Simulation summary

r2SCAN gives Lu6FeSb2 (P-62m, no. 189) a resistivity–mean free path product along the worst axis of 38.0 ×10⁻¹⁶ Ω m² and a degree of transport spin polarisation of 32 %.